| Crystal | Symmetry | Case | Functional | Remark | Result |
|---|---|---|---|---|---|
| amorphous ternary oxide containing indium and gallium in a mole ratio of 1 to 1 | - | O atom (bonded to 3 In and 1 Ga; 3.69 Å from the defect) at interstitial H (charge -1; as a hydroxyl; nearest metals Ga at 2.3 Å, Ga at 2.6 Å, In at 2.6 Å, Ga at 2.6 Å and In at 2.7 Å) | r2SCAN meta-GGA | such values missed their lab check; a learned potential made the glass; metals trap two of the electrons, and in HSE06 such forms are almost never as stable as charge +1; includes a lasting rearrangement of the glass | electric quadrupole coupling constant C_Q of the O-17 nucleus 2.08 MHz; EFG asymmetry parameter η 0.52 |
| indium gallium zinc oxide | #160 | point defect Ag_{Ga}, ordered model, charge q = 0 | DFT (PBEsol) | its small supercell probably lowers the symmetry | minimum principal value of the onsite force-constant tensor Φii of the silver atom 12.8 eV/Å²; on-site force constant of Ag along the intermediate principal axis 12.8 eV/Å²; largest eigenvalue of the on-site force-constant matrix of Ag 29.7 eV/Å² |
| amorphous Ga-Zn oxide (Ga:Zn = 1:5) | - | O atom (bonded to 2 Ga and 1 Zn at 1.84 to 1.88 Å), defect-free, quenched sample 4 | HSE06 on r2SCAN geometries | such values missed their lab check; a learned potential made the glass | electric quadrupole coupling constant C_Q of the O-17 nucleus 4.97 MHz |
| short-circuited TaC(111)/Ga0.67Sc0.33N(0001)/TaC(111) capacitor with a wurtzite film and Ta-terminated electrodes | - | 8-cation-plane alloy film, zigzag-chain minority-cation order, TaC (rock salt) strained to match, abrupt contacts, single-domain state, planes indexed from the contact P points away from | r2SCAN+rVV10 | not checked against measurements | out-of-plane polar offset Δz(cation–anion) at cation plane 1 0.57 Å; out-of-plane polar offset Δz(cation–anion) at cation plane 2 0.57 Å; out-of-plane polar offset Δz(cation–anion) at cation plane 3 0.56 Å; out-of-plane polar offset Δz(cation–anion) at cation plane 4 0.56 Å; out-of-plane polar offset Δz(cation–anion) at cation plane 5 0.56 Å; out-of-plane polar offset Δz(cation–anion) at cation plane 6 0.57 Å |
| aqueous conversion of [Cd(C3H4N2)2(H2O)4]²⁺ (octahedral, singlet, ligand bound by 2 ring N, protonated at ring N ×2) to [Cd(C3H4N2)2(H2O)5]²⁺ (pentagonal bipyramidal, singlet, ligand bound by 2 ring N, protonated at ring N ×2) | - | balanced by liquid water; ligand, in any protonation state: pyrazole | r2SCAN-D4/SMD//B3LYP-D4 with no outer waters | not checked against measurements | standard Gibbs energy change at 25 °C 5.1 kJ/mol |
| Al on N's site in a stack of amorphous ZrO2 between TiN(001) electrodes with 5.2 more O per nm² | - | 1.8 Å from the electrode's outer plane at interface 1, at a site bonded to 5 Ti, 8.6×10¹³ per cm² | r2SCAN meta-GGA | one site in one model; the defect moves or rebonds away from this site; includes another atom's leaving its site | shortest bond length of the Al atom, to O 1.780 Å; net Bader charge of the Al atom 2.58 e |
| divanadium nitride | #162 | Ge diffusing by the vacancy mechanism, on the V sublattice, in a pair with one V vacancy | optB86b-vdW on r2SCAN geometries | not checked against measurements; activation energies built on it missed their lab check | migration barrier within the (001) plane 3.27 eV; upper-bound activation energy for migration in three dimensions 3.30 eV; E_saddle,max (solute hops) − E_min (solute–vacancy pair) 3.27 eV |
| HZO | #7 | nearest-neighbor C_{O}–H_{i} pair, O position, neighbour shell 2 Hf + 1 Zr averaging 2.11 Å, spin moment 1 μB at q = +2, 0 μB at q = +1, metastable at q = +1 | DD-r2SCAN | it has rearranged away from the named sites; one charge is never the lowest (negative U) | configuration-coordinate difference ΔQ between the q = +2 and q = +1 equilibrium geometries 2.11 amu^½ Å; max. atomic displacement, +2/+1 0.22 Å |
| wurtzite GaN | P63mc | F on N's site next to Mn on Ga's site, in its lowest form at each charge | HSE06 hybrid DFT | not checked against measurements | (+2/+1) charge transition level above the VBM at -1.5% hydrostatic volume change 0.741 eV; (+2/+1) charge transition level above the VBM at +1.5% hydrostatic volume change 0.694 eV; thermodynamic transition level ε(+2/+1) relative to the valence band maximum under -2% biaxial strain in the (001) plane 0.553 eV; thermodynamic transition level ε(+2/+1) relative to the valence band maximum under +2% biaxial strain in the (001) plane 0.723 eV; Fermi level above EV at which the stable charge state changes between +2 and +1, for the lowest-energy defect orientation at -1% strain under uniaxial stress along [100] 0.661 eV; Fermi level above EV at which the stable charge state changes between +2 and +1, for the lowest-energy defect orientation at +1% strain under uniaxial stress along [100] 0.720 eV |
| amorphous SiO2 with 4.1 OH/nm² | - | band of the symmetric C-H stretch of CH3 bonded to C (mixed with the symmetric C-H stretch of CH2 bonded to two C; one mode per cell) at the reacting site before the step O-H* + O-Si(nPr)Cl2* → (O)2Si(nPr)Cl* + HCl (earlier: Si(nPr)Cl3 binds at O-H and loses Cl as HCl), simulation cell of 1.5 nm² | rev-vdW-DF2 | one small patch, and a learned potential made the glass | bond length averaged over the stretching bonds 1.102 Å |
| a 3-atom Mn cluster on bare InP(110) | - | lowest form found, unreacted with the surface | r2SCAN+rVV10 | this method missed its lab check; an atom lies within the surface; the intact adatom is only metastable; rests on an intact structure that is metastable against reacting with the surface | binding energy per atom relative to isolated adatoms (positive = bound) 0.29 eV |
| cobalt | #225 | one bromine atom captured by a single vacancy, ferromagnetic host, bromine adjacent to 12 cobalt atoms, counting the energy to form the vacancy, supplied by HBr giving off H2 | r2SCAN on rescaled RPBE geometries | not checked against measurements; this functional tends to overestimate metals' moments | dissolution energy neglecting zero-point vibrations 4.09 eV; dissolution energy with RPBE zero-point correction 4.08 eV |
| the gas-phase protolysis SiBr4 + H2O2 → SiBr3OOH + HBr | - | - | PW6B95-D3(BJ)//ωB97X-D3(BJ) | the same calculation in ωB97M-V missed its lab check on activation energies | enthalpic barrier at 298 K from infinitely separated reactants along the singlet reaction path 88.3 kJ/mol |
| B3 (zinc blende) Zn0.67Mg0.33O with 4.17% of the anion sites substituted by S | - | 0 GPa, Zn32Mg16O46S2 quasirandom supercell, single configuration | HSE06 on r2SCAN+rVV10 geometries | not checked against measurements | total energy difference with respect to the wurtzite phase 30.0 meV per formula unit |
| cubic gallium phosphide | - | nearest-neighbor Mg_{Ga}–Vac_{Ga} pair, charge -2, atom: Mg with 4 P at 2.47 to 2.69 Å, part of the defect | r2SCAN ΔSCF | such values missed their lab check, which had only other elements; one k-point can split like atoms by about 0.3 eV; the frozen core may make Mg's shifts 10 to 20% too large | Mg 2p core-level shift with respect to Mg_Ga in the -1 charge state 0.65 eV; initial-state component of the Mg 2p XPS chemical shift, referenced to magnesium substituting for gallium in the -1 charge state 0.70 eV; final-state relaxation contribution to the Mg 2p BE shift (reference: Mg on the Ga sublattice at charge -1) -0.05 eV |
| ZrO2(001) (monoclinic phase), hydroxylated with 7.5 bridging OH/nm² | - | etch step *Zr + *OH + HF(g) + NH3(g) → *Zr-F + H2O(g) + NH3(g) (HF turning OH into H2O, with NH3 as the proton's relay), in-plane cell area of 1.07 nm² | HSE06-D3(BJ)//r2SCAN+rVV10 | not checked against measurements; the product is barely a minimum | final-state energy relative to the separated reactants (products still adsorbed) -1.41 eV |
| hydroxylated α-Al2O3(0001) with a bridging OH density of 15.3 nm⁻² | - | gain peak (mostly the O-H stretch of hydrogen-bonded OH bonded to two Al; the higher in wavenumber of 2 such) in the infrared difference spectrum (after less before, reacting groups only, field normal to the surface, 20 cm-1 line width) of the step O-H* + SiCl4 → O-SiCl3* + HCl, simulation cell of 1.4 nm² | r2SCAN+rVV10 | not checked against measurements; the product may have lower forms | IR intensity increase ΔI per cell, as one line of the same peak height 90 km/mol |
| RhAl | Pm-3m | Cr on Al's site, rich limits set by the pure elements or spontaneous vacancies, ignoring other compounds | RPBE on r2SCAN geometries | not checked against measurements | defect formation energy of dissolved Cr, Rh-rich chemical potentials, bulk Cr reference -0.01 eV; defect formation energy of dissolved Cr, Al-rich chemical potentials, bulk Cr reference 1.57 eV |
| Ge(100)-p(2×2) (clean, buckled dimers) | - | C atom (bonded to 3 H and C; 2.1 Å above the adsorbate-free surface's top heavy atom; one of 2 alike) of intact adsorbed AlEt3, areal coverage of 0.78 per square nanometer | r2SCAN ΔSCF on r2SCAN+rVV10 geometries | not checked against measurements; at best metastable, as a reacted form is lower | C 1s binding energy shift relative to C bonded to 3 H and C in gas-phase AlEt3 -1.41 eV; initial-state term of the C 1s core-level shift versus C with 3 H and C neighbours in AlEt3 vapour 0.66 eV; core-hole screening (final-state) term of the C 1s shift relative to C bonded to 3 H and C in gaseous triethylaluminium -2.07 eV |
| MoO2Br2* → MoO2Br* + Br* on H-precovered, Si-terminated Mo3Si(110) (14.8 H/nm²) | - | A = 1.35 nm² | optB88-vdW//rev-vdW-DF2 | the same calculation in rev-vdW-DF2 missed its lab check on clean surfaces' barriers; the barrier may be too high, as the path starts above the reactants' lowest state; the layer rearranges into a higher form than its reference, and a lower one may exist | ETS relative to the gas-phase reactant -1.42 eV; change in apparent activation energy relative to the clean surface, both measured from the gas phase 1.44 eV |
| amorphous ternary oxide containing indium and gallium in a mole ratio of 2 to 1 | - | O atom (neighbours In at 2.15 Å (which has 5 O), In at 2.21 Å (5 O), In at 2.22 Å (5 O), In at 2.38 Å (6 O); 2.33 Å from the defect) at an O vacancy (charge 0; the missing O was bonded to 2 In and 1 Ga; nearest metals Ga at 1.6 Å, In at 2.0 Å, In at 2.6 Å, In at 3.1 Å and In at 3.4 Å) | r2SCAN ΔSCF | not checked against measurements; a learned potential made the glass | O 1s binding energy relative to the average for oxygen in the defect-free film 0.23 eV |
| H-covered Si(001)-2×1, strained by −1.5% in its plane | - | neutral In atom on Si's site, 2.29 nm² cell | r2SCAN+rVV10 | its k-points omit Γ, so the gap may be too wide | calculated gap of the thin slab with its surface states (with In in the third atomic layer (between the dimer rows)) 0.21 eV; calculated gap of the thin slab with its surface states (with In in the third atomic layer (under a dimer row)) 0.21 eV |
| InAs (space group F-43m) doped with 2.8×10²⁰ cm⁻³ Al occupying 1.56% of the In sublattice | - | ordered doping with neutral centers, lattice parameters constrained to undoped r2SCAN+rVV10 values, excluding spin-orbit coupling | LAK on r2SCAN geometries | not checked against measurements | dopant-induced VB edge shift (host-core reference) -0.009 eV; fraction of spectral weight preserved at the valence band edge 99 %; Al-projected weight of the valence-band edge 0.1 %; doping-induced conduction band edge shift (aligned at the host cores) 0.003 eV; spectral weight retained by the conduction band edge 100 %; Al contribution to the conduction band minimum 0.5 % |
| GaAlSb2 | P-4m2 | Ta on Ga's site, an ordered alloy | r2SCAN+rVV10 with HSE06 band edges | such peaks were too low in GaN | peak emission energy Eem for electron capture at charge +1 (if radiative) 0.73 eV |